DFT results

Task: estimate the r2SCAN meta-GGA result for an In atom (bonded to 6 O; 2.90 Å from the defect) (the higher in coupling of 2 such) at interstitial H (charge -1; as a hydroxyl; nearest metals In at 2.9 Å, In at 2.9 Å, In at 2.9 Å, In at 3.0 Å and In at 3.0 Å) in amorphous-phase In$_2$O$_3$ (remark: such values missed their lab check, which had only other elements; a learned potential made the glass; it may ionize in a larger cell; metals trap two of the electrons, and in HSE06 such forms are almost never as stable as charge +1; includes a lasting rearrangement of the glass; the sign means little, as η is near 1).
Answer: ¹¹⁵In quadrupole coupling C_Q (eQV_zz/h) 221 MHz and EFG asymmetry parameter η 0.91

Q: What does r2SCAN meta-GGA give for an In atom (bonded to 6 O; 2.54 Å from the defect) at interstitial H (charge +1; as a hydroxyl; nearest metals In at 2.5 Å, In at 2.6 Å, In at 2.6 Å, In at 2.9 Å and In at 3.1 Å) in amorphous In-Ga-Zn-O (In:Ga:Zn = 10:1:1) (remark: such values missed their lab check, which had only other elements; a learned potential made the glass)?
A: The ¹¹⁵In quadrupole coupling C_Q (eQV_zz/h) is -159 MHz and the EFG asymmetry parameter η is 0.80.

Q: What does HSE06 on r2SCAN geometries give for an In atom (bonded to 6 O; to 5 O without the defect; 3.92 Å from the defect) at an O vacancy (charge +2; the missing O was bonded to 2 In and 1 Ga; nearest metals In at 2.1 Å, In at 2.2 Å, Ga at 2.2 Å, In at 3.2 Å and In at 3.9 Å) in amorphous In-Ga-Zn-O (In:Ga:Zn = 4:1:1) (remark: such values missed their lab check, which had only other elements; a learned potential made the glass)?
A: The ¹¹⁵In quadrupole coupling C_Q (eQV_zz/h) is 315 MHz.

Q: What does r2SCAN meta-GGA give for an In atom (bonded to 6 O at 2.09 to 2.48 Å) in amorphous In-Ga-Zn-O (In:Ga:Zn = 1:2:1) (quenched structure 4, no defects) (remark: such values missed their lab check, which had only other elements; a learned potential made the glass)?
A: The ¹¹⁵In quadrupole coupling C_Q (eQV_zz/h) is 157 MHz and the EFG asymmetry parameter η is 0.47.